1. a P vacancy near the interface of Al2O3 on In-terminated InP(001), 7.9 Å into the InP from interface 2, the lower cation-terminated (001) face of InP against Al2O3, at a site bonded to 4 In: r²SCAN (remark: one site in one model; shallow levels aren't counted) stable charge state q at EF = EV (InP) 3 e, thermodynamically stable charge state at EF = E_CBM in InP -1 e